Relaxed structures from a DFT study of Sn on Ga's site at the Ga core of the Lomer edge dislocation in GaAs (F-43m)

They can include metastable forms and reference structures, such as a clean host or a free molecule. Learned potentials proposed many of the starting structures, and made any amorphous part.

The defect in the dipole's cell (As280Ga279Sn, charge +1), relaxed in r2SCAN:
560
Lattice="19.9079 -20.1493 -2.0116 19.9108 20.1493 1.9971 0 0 16.0337" pbc="T T T"
Ga 19.935 -18.007 -0.007
As 22.028 -16.565 -0.007
As 18.064 -16.511 -0.008
Ga 24.421 -12.28 -0.004
Ga 20.433 -12.249 -0.007
Ga 16.541 -12.14 -0.006
Ga 12.63 -11.976 -0.005
As 26.497 -10.87 -0.005
As 18.528 -10.752 -0.006
As 22.447 -10.809 -0.009
As 10.615 -10.671 -0.004
As 14.636 -10.676 -0.006
Ga 8.633 -6.675 -0.003
Ga 12.597 -6.674 -0.005
Ga 16.498 -6.565 -0.006
Ga 20.371 -6.478 -0.008
Ga 24.379 -6.466 -0.009
Ga 28.469 -6.371 -0.009
Ga 32.581 -6.371 -0.01
As 10.614 -5.36 -0.004
As 6.726 -5.225 -0.004
As 14.504 -5.225 -0.005
As 18.358 -5.041 -0.007
As 22.32 -5.028 -0.009
As 26.358 -4.973 -0.01
As 34.692 -4.974 -0.012
As 30.525 -4.851 -0.011
Ga 9.398 -1.245 -0.004
Ga 11.832 -1.246 -0.004
Ga 5.528 -0.841 -0.002
Ga 15.703 -0.841 -0.007
Ga 1.525 -0.75 -0.001
Ga 19.706 -0.749 -0.008
Ga 23.736 -0.7 -0.009
Ga 37.314 -0.7 -0.014
Ga 27.824 -0.619 -0.01
Ga 33.228 -0.619 -0.012
As 19.546 -19.406 1.998
Ga 18.285 -15.095 1.997
Ga 22.247 -15.142 1.997
As 20.322 -13.671 1.997
As 24.337 -13.734 1.997
As 16.473 -13.517 1.998
Ga 18.528 -9.36 1.998
Ga 22.452 -9.365 1.997
Ga 26.496 -9.381 2.002
Ga 30.525 -9.387 2.003
Ga 10.615 -9.33 2
Ga 14.625 -9.331 1.998
As 8.606 -8.015 2.001
As 12.623 -8.015 1.999
As 16.577 -7.932 1.998
As 20.47 -7.9 1.997
As 24.46 -7.924 1.996
As 28.51 -7.869 1.995
Ga 10.615 -4.03 2
Ga 6.843 -3.867 2.001
Ga 14.388 -3.867 2
Ga 18.17 -3.632 1.997
Ga 22.137 -3.598 1.996
Ga 26.225 -3.517 1.994
Ga 34.826 -3.518 1.992
Ga 30.526 -3.356 1.994
As 8.789 -2.513 2.001
As 12.442 -2.514 2.001
As 5.112 -2.224 2.005
As 16.119 -2.224 2
As 20.055 -2.152 1.997
As 24.063 -2.118 1.995
As 36.986 -2.118 1.99
As 28.226 -2.022 1.994
As 32.825 -2.022 1.992
Ga 8.106 1.874 2.012
Ga 13.127 1.873 2.009
Ga 4.024 2.087 2.006
Ga 17.209 2.087 1.999
Ga 21.205 2.142 1.996
Ga 25.136 2.205 1.996
Ga 35.916 2.206 1.99
Ga 28.794 2.684 1.993
Ga 32.258 2.683 1.992
As 6.21 3.467 2.011
As 15.022 3.467 2.008
As 19.112 3.584 1.999
As 23.076 3.637 1.996
As 26.772 3.934 1.994
As 34.279 3.935 1.992
As 30.526 4.281 1.993
Ga 8.591 7.759 2.043
Ga 12.642 7.758 2.041
Ga 16.72 7.868 2.004
Ga 20.708 7.9 1.998
Ga 24.599 8.008 1.995
Ga 28.511 8.172 1.994
As 10.617 9.259 2.004
As 14.644 9.278 2.004
As 18.694 9.339 1.999
As 22.613 9.397 1.995
As 26.504 9.472 1.995
Ga 24.643 13.584 1.995
Ga 16.763 13.683 1.999
Ga 20.77 13.671 1.997
As 18.821 15.121 1.997
As 22.783 15.108 1.996
As 10.616 3.02 2.107
Ga 19.941 -18.005 4.001
As 22.036 -16.565 4.001
As 18.068 -16.511 4.001
Ga 24.426 -12.279 4.001
Ga 20.435 -12.248 4.001
Ga 16.542 -12.14 4.002
Ga 12.63 -11.976 4.003
As 26.507 -10.88 3.999
As 18.529 -10.753 4.002
As 22.449 -10.811 4
As 10.615 -10.672 4.004
As 14.636 -10.676 4.002
Ga 8.633 -6.675 4.005
Ga 12.597 -6.674 4.003
Ga 16.498 -6.565 4.003
Ga 20.37 -6.477 4.001
Ga 24.378 -6.464 4
Ga 28.469 -6.37 4
Ga 32.581 -6.371 3.998
As 10.614 -5.36 4.005
As 6.726 -5.225 4.005
As 14.504 -5.225 4.004
As 18.357 -5.041 4.002
As 22.319 -5.027 4.001
As 26.357 -4.972 3.998
As 34.692 -4.973 3.996
As 30.525 -4.851 3.998
Ga 9.397 -1.242 4.005
Ga 11.833 -1.243 4.005
Ga 5.533 -0.836 4.011
Ga 15.697 -0.836 4.006
Ga 1.528 -0.748 4.008
Ga 19.704 -0.748 4.002
Ga 23.735 -0.699 4
Ga 37.315 -0.699 3.995
Ga 27.823 -0.619 3.998
Ga 33.229 -0.618 3.996
As 7.733 0.513 4.023
As 13.497 0.513 4.02
As 3.665 0.689 4.011
As 17.566 0.689 4.005
As 21.593 0.743 4.001
As 25.628 0.817 4
As 35.424 0.818 3.994
As 29.284 1.346 3.998
As 31.768 1.347 3.996
Ga 10.616 4.654 4.046
Ga 6.388 4.914 4.014
Ga 14.845 4.914 4.011
Ga 18.894 5.007 4.003
Ga 22.857 5.053 4.001
Ga 26.682 5.307 3.998
Ga 34.37 5.308 3.996
Ga 30.526 5.58 3.997
As 8.574 6.216 4.013
As 12.658 6.216 4.011
As 16.803 6.414 4.005
As 20.819 6.477 4.002
As 24.668 6.632 3.999
As 28.517 6.839 3.998
As 32.535 6.84 3.996
Ga 14.646 10.767 4.011
Ga 18.69 10.784 4.004
Ga 22.613 10.789 4
Ga 26.516 10.817 3.999
As 16.681 12.224 4.005
As 20.671 12.249 4.001
As 24.564 12.217 3.999
As 12.632 12.28 4.006
Ga 22.972 16.517 4.001
Ga 19.005 16.552 4.002
As 21.086 17.997 4.001
As 19.548 -19.405 6.005
Ga 18.286 -15.095 6.005
Ga 22.25 -15.141 6.004
As 20.324 -13.672 6.004
As 24.341 -13.735 6.003
As 16.474 -13.517 6.006
Ga 18.529 -9.36 6.006
Ga 22.453 -9.365 6.003
Ga 26.498 -9.387 6.002
Ga 30.525 -9.392 6.001
Ga 10.615 -9.331 6.008
Ga 14.625 -9.332 6.007
As 8.606 -8.016 6.009
As 12.623 -8.015 6.007
As 16.577 -7.933 6.007
As 20.47 -7.9 6.005
As 24.463 -7.927 6.003
As 28.511 -7.871 6.002
Ga 10.615 -4.029 6.009
Ga 6.843 -3.865 6.009
Ga 14.388 -3.865 6.008
Ga 18.168 -3.63 6.006
Ga 22.135 -3.596 6.004
Ga 26.224 -3.516 6.002
Ga 34.827 -3.517 6
Ga 30.526 -3.356 6.001
As 8.79 -2.512 6.01
As 12.441 -2.513 6.01
As 5.114 -2.221 6.014
As 16.116 -2.221 6.01
As 20.053 -2.151 6.006
As 24.062 -2.117 6.004
As 36.987 -2.117 5.999
As 28.226 -2.021 6.002
As 32.825 -2.021 6
Ga 8.169 1.911 6.015
Ga 13.062 1.912 6.012
Ga 4.041 2.096 6.013
Ga 17.191 2.096 6.006
Ga 21.199 2.144 6.005
Ga 25.134 2.205 6.004
Ga 35.918 2.207 5.998
Ga 28.794 2.684 6.002
Ga 32.258 2.684 6.001
As 10.616 3.102 6.02
As 6.231 3.468 6.013
As 15.001 3.468 6.01
As 19.104 3.584 6.007
As 23.073 3.637 6.005
As 26.771 3.934 6.002
As 34.28 3.935 6
As 30.526 4.281 6.001
Ga 8.597 7.73 6.016
Ga 12.636 7.729 6.016
Ga 16.715 7.87 6.009
Ga 20.706 7.9 6.006
Ga 24.599 8.008 6.003
Ga 28.511 8.172 6.002
As 10.616 9.248 6.01
As 14.634 9.269 6.009
As 18.692 9.338 6.007
As 22.612 9.396 6.004
As 26.504 9.472 6.003
Ga 24.643 13.584 6.003
Ga 16.764 13.684 6.009
Ga 20.771 13.672 6.006
As 18.822 15.122 6.006
As 22.783 15.108 6.006
Ga 19.941 -18.005 8.009
As 22.036 -16.565 8.007
As 18.068 -16.511 8.009
Ga 24.426 -12.279 8.005
Ga 20.435 -12.248 8.008
Ga 16.542 -12.14 8.01
Ga 12.63 -11.976 8.011
As 26.507 -10.88 8.005
As 18.529 -10.753 8.01
As 22.449 -10.811 8.007
As 10.615 -10.672 8.012
As 14.636 -10.676 8.011
Ga 8.633 -6.675 8.013
Ga 12.597 -6.675 8.012
Ga 16.498 -6.565 8.011
Ga 20.37 -6.477 8.008
Ga 24.378 -6.464 8.005
Ga 28.469 -6.37 8.004
Ga 32.582 -6.371 8.003
As 10.614 -5.361 8.012
As 6.727 -5.225 8.013
As 14.503 -5.225 8.012
As 18.358 -5.041 8.009
As 22.319 -5.027 8.008
As 26.357 -4.972 8.006
As 34.692 -4.973 8.004
As 30.525 -4.851 8.005
Ga 9.398 -1.237 8.013
Ga 11.833 -1.238 8.012
Ga 5.544 -0.826 8.015
Ga 15.686 -0.826 8.01
Ga 1.532 -0.745 8.016
Ga 19.699 -0.745 8.009
Ga 23.733 -0.698 8.008
Ga 37.317 -0.698 8.003
Ga 27.823 -0.619 8.006
Ga 33.229 -0.618 8.004
As 7.744 0.526 8.014
As 13.486 0.526 8.011
As 3.671 0.692 8.016
As 17.56 0.692 8.009
As 21.591 0.744 8.009
As 25.626 0.817 8.008
As 35.425 0.819 8.002
As 29.283 1.346 8.006
As 31.768 1.347 8.005
Ga 10.616 4.641 8.012
Ga 6.395 4.915 8.014
Ga 14.837 4.914 8.011
Ga 18.89 5.009 8.01
Ga 22.855 5.053 8.009
Ga 26.682 5.307 8.007
Ga 34.37 5.308 8.004
Ga 30.526 5.58 8.005
As 8.578 6.216 8.013
As 12.654 6.215 8.012
As 16.8 6.414 8.011
As 20.817 6.477 8.009
As 24.667 6.632 8.007
As 28.516 6.839 8.006
As 32.535 6.84 8.004
Ga 14.643 10.762 8.012
Ga 18.689 10.784 8.01
Ga 22.613 10.789 8.008
Ga 26.516 10.817 8.007
As 16.679 12.222 8.011
As 20.671 12.249 8.009
As 24.564 12.217 8.007
As 12.631 12.278 8.012
Ga 22.974 16.519 8.01
Ga 19.007 16.553 8.01
As 21.088 17.998 8.01
As 19.546 -19.406 10.013
Ga 18.285 -15.095 10.013
Ga 22.247 -15.142 10.011
As 20.322 -13.671 10.012
As 24.337 -13.734 10.009
As 16.473 -13.517 10.015
Ga 18.528 -9.36 10.014
Ga 22.452 -9.365 10.01
Ga 26.495 -9.381 10.003
Ga 30.525 -9.386 9.999
Ga 10.615 -9.331 10.017
Ga 14.625 -9.332 10.015
As 8.606 -8.015 10.018
As 12.623 -8.015 10.016
As 16.577 -7.932 10.015
As 20.47 -7.9 10.013
As 24.46 -7.924 10.009
As 28.51 -7.869 10.008
Ga 10.615 -4.029 10.016
Ga 6.843 -3.865 10.017
Ga 14.388 -3.866 10.016
Ga 18.168 -3.63 10.012
Ga 22.136 -3.597 10.012
Ga 26.224 -3.517 10.01
Ga 34.826 -3.517 10.008
Ga 30.526 -3.356 10.009
As 8.79 -2.512 10.015
As 12.441 -2.513 10.015
As 5.114 -2.221 10.015
As 16.117 -2.221 10.01
As 20.054 -2.151 10.012
As 24.063 -2.118 10.012
As 36.987 -2.118 10.007
As 28.226 -2.022 10.01
As 32.825 -2.021 10.008
Ga 8.169 1.911 10.013
Ga 13.063 1.911 10.009
Ga 4.041 2.096 10.019
Ga 17.191 2.096 10.012
Ga 21.2 2.144 10.013
Ga 25.134 2.205 10.012
Ga 35.918 2.207 10.007
Ga 28.794 2.684 10.01
Ga 32.258 2.684 10.009
As 10.615 3.101 10.005
As 6.231 3.468 10.016
As 15.001 3.468 10.012
As 19.104 3.584 10.013
As 23.073 3.637 10.013
As 26.771 3.934 10.011
As 34.28 3.935 10.008
As 30.526 4.281 10.009
Ga 8.597 7.73 10.008
Ga 12.636 7.73 10.008
Ga 16.715 7.87 10.012
Ga 20.706 7.9 10.013
Ga 24.599 8.008 10.011
Ga 28.511 8.172 10.01
As 10.616 9.248 10.015
As 14.634 9.269 10.014
As 18.692 9.338 10.014
As 22.612 9.396 10.012
As 26.504 9.472 10.011
Ga 24.644 13.585 10.011
Ga 16.764 13.684 10.014
Ga 20.771 13.672 10.013
As 18.822 15.122 10.014
As 22.783 15.108 10.013
Ga 19.935 -18.007 12.017
As 22.028 -16.565 12.015
As 18.064 -16.511 12.017
Ga 24.421 -12.281 12.01
Ga 20.433 -12.249 12.016
Ga 16.541 -12.14 12.019
Ga 12.63 -11.976 12.02
As 26.497 -10.87 12.009
As 18.528 -10.752 12.018
As 22.447 -10.81 12.015
As 10.615 -10.671 12.021
As 14.636 -10.676 12.019
Ga 8.633 -6.675 12.021
Ga 12.597 -6.674 12.02
Ga 16.498 -6.565 12.019
Ga 20.37 -6.477 12.016
Ga 24.379 -6.465 12.014
Ga 28.469 -6.37 12.012
Ga 32.581 -6.371 12.011
As 10.615 -5.361 12.02
As 6.726 -5.225 12.021
As 14.504 -5.225 12.02
As 18.358 -5.041 12.017
As 22.32 -5.028 12.016
As 26.358 -4.973 12.014
As 34.692 -4.973 12.012
As 30.525 -4.851 12.013
Ga 9.398 -1.242 12.021
Ga 11.833 -1.243 12.02
Ga 5.534 -0.836 12.019
Ga 15.697 -0.836 12.014
Ga 1.527 -0.748 12.023
Ga 19.704 -0.748 12.017
Ga 23.735 -0.7 12.016
Ga 37.315 -0.699 12.011
Ga 27.823 -0.619 12.014
Ga 33.228 -0.619 12.012
As 7.733 0.513 12.006
As 13.497 0.513 12.002
As 3.665 0.688 12.02
As 17.566 0.689 12.014
As 21.594 0.743 12.016
As 25.628 0.817 12.016
As 35.424 0.818 12.011
As 29.284 1.346 12.014
As 31.768 1.347 12.013
Ga 10.615 4.653 11.978
Ga 6.388 4.914 12.014
Ga 14.844 4.914 12.01
Ga 18.894 5.007 12.016
Ga 22.856 5.053 12.017
Ga 26.682 5.307 12.015
Ga 34.37 5.308 12.012
Ga 30.526 5.58 12.014
As 8.574 6.217 12.012
As 12.658 6.216 12.012
As 16.803 6.414 12.016
As 20.819 6.477 12.017
As 24.668 6.632 12.015
As 28.517 6.839 12.015
As 32.535 6.84 12.013
Ga 14.646 10.768 12.012
Ga 18.69 10.784 12.017
Ga 22.613 10.79 12.016
Ga 26.516 10.817 12.015
As 16.681 12.224 12.018
As 20.671 12.249 12.017
As 24.564 12.217 12.015
As 12.632 12.28 12.019
Ga 22.974 16.519 12.016
Ga 19.006 16.552 12.018
As 21.087 17.998 12.016
As 10.615 3.02 13.918
As 19.544 -19.407 14.022
Ga 18.281 -15.096 14.022
Ga 22.236 -15.145 14.021
As 20.317 -13.67 14.021
As 24.321 -13.729 14.02
As 16.471 -13.516 14.023
Ga 18.529 -9.36 14.023
Ga 22.453 -9.365 14.02
Ga 26.499 -9.383 14.019
Ga 30.525 -9.385 14.018
Ga 10.615 -9.331 14.025
Ga 14.625 -9.331 14.023
As 8.606 -8.015 14.026
As 12.623 -8.015 14.024
As 16.577 -7.932 14.023
As 20.47 -7.9 14.021
As 24.462 -7.926 14.019
As 28.51 -7.869 14.018
Ga 10.615 -4.03 14.025
Ga 6.843 -3.867 14.025
Ga 14.388 -3.867 14.024
Ga 18.17 -3.632 14.021
Ga 22.137 -3.598 14.02
Ga 26.225 -3.517 14.019
Ga 34.826 -3.518 14.017
Ga 30.526 -3.357 14.018
As 8.789 -2.513 14.024
As 12.442 -2.514 14.025
As 5.112 -2.224 14.025
As 16.119 -2.224 14.02
As 20.055 -2.152 14.021
As 24.063 -2.118 14.02
As 36.986 -2.118 14.015
As 28.226 -2.022 14.019
As 32.825 -2.022 14.017
Ga 8.107 1.875 14.017
Ga 13.128 1.872 14.013
Ga 4.024 2.087 14.026
Ga 17.209 2.087 14.019
Ga 21.205 2.142 14.021
Ga 25.136 2.205 14.021
Ga 35.916 2.206 14.015
Ga 28.794 2.684 14.018
Ga 32.258 2.684 14.017
As 6.21 3.467 14.017
As 15.022 3.467 14.013
As 19.112 3.584 14.021
As 23.076 3.637 14.021
As 26.772 3.934 14.019
As 34.279 3.935 14.017
As 30.526 4.281 14.018
Ga 8.59 7.759 13.982
Ga 12.642 7.758 13.981
Ga 16.72 7.868 14.017
Ga 20.708 7.9 14.021
Ga 24.599 8.008 14.02
Ga 28.511 8.172 14.019
As 10.616 9.259 14.02
As 14.643 9.278 14.019
As 18.694 9.339 14.022
As 22.613 9.397 14.02
As 26.504 9.472 14.019
Ga 24.643 13.584 14.019
Ga 16.763 13.683 14.023
Ga 20.771 13.671 14.022
As 18.821 15.121 14.022
As 22.783 15.108 14.02
As 7.73 0.508 16.031
As 13.5 0.507 16.028
As 3.663 0.687 16.033
As 17.568 0.688 16.026
As 21.595 0.743 16.025
As 25.628 0.817 16.025
As 35.423 0.818 16.019
As 29.284 1.346 16.023
As 31.768 1.346 16.021
Sn 10.617 4.638 16.029
Ga 6.337 4.887 16.031
Ga 14.896 4.886 16.028
Ga 18.905 5.004 16.027
Ga 22.86 5.052 16.026
Ga 26.683 5.306 16.023
Ga 34.368 5.307 16.021
Ga 30.526 5.58 16.022
As 8.475 6.292 16.029
As 12.756 6.291 16.028
As 16.819 6.42 16.027
As 20.824 6.479 16.026
As 24.669 6.632 16.024
As 28.517 6.839 16.023
As 32.534 6.84 16.021
Ga 14.643 10.766 16.028
Ga 18.689 10.783 16.027
Ga 22.613 10.789 16.025
Ga 26.515 10.817 16.024
As 16.679 12.222 16.028
As 20.671 12.249 16.026
As 24.564 12.217 16.024
As 12.631 12.28 16.029
Ga 22.972 16.517 16.025
Ga 19.005 16.551 16.027
As 21.086 17.997 16.025
